[HSE06] GaAgLa2 (Fm-3m, cubic), at the lattice parameters of La2AgSi: bulk modulus = 63 GPa
[PBEsol] Sn2Sb2Te3S2 (Cm, monoclinic), (100) in-plane biaxial strain of -1.5%: volume = 29 Å³ per atom